Calculated properties

Crystal & Case & Method & Remark & Bader charge of the attacked C [e] & Bader charge of the double bond's other C [e] & Bader charge of the molecule's O [e] & Bader charge of the transferred H [e] \\
\hline
C96H54 model of a-C:H at 36 at% H & reaction C=C + H2O → C(OH)-CH of one molecule with one C=C bond, at one 1.34 Å bond picked as typical, with the attacked C bonded to 1 H and 2 C, and the double bond's other C to 1 H and 2 C at angles of 119° and 121° to the bond, at the transition state & r2SCAN+rVV10 & the glass is a bond-switching model & 0.05 & -0.13 & -1.10 & 0.32 \\